Within PBE+D3(BJ), ZrSe2 (space group Pa-3) is found to have a relative total energy (P42/nmc phase taken as zero) of 33.93 meV atom⁻¹. Within LDA, beta-NaBH4 (space group P42/nmc) (started as P-421c) is found to have a relative total energy (P42/nmc phase taken as zero) of -0.010 meV atom⁻¹. Within GFN1-xTB (tight binding), ZrS2 (space group I41/amd) (remark: doubtful: it relaxed to a cell whose proportions differ from the given one's by over 8%) is found to have a relative total energy (P42/nmc phase taken as zero) of -15.98 meV atom⁻¹.